Task: estimate the SevenNet-0 (machine-learned potential) result for CoSn₂ (space group I4/mcm) (+1% [100] uniaxial strain).
Answer: strain energy per atom 0.330 meV atom⁻¹ and applied uniaxial stress (σ > 0 for tension) 0.549 GPa

Task: estimate the MACE-MPA-0 (machine-learned potential) result for Sc₃Sb₂Te (space group P6₃/mmc) (+1% [1-100] uniaxial strain).
Answer: strain energy per atom 0.639 meV atom⁻¹ and applied uniaxial stress (σ > 0 for tension) 0.795 GPa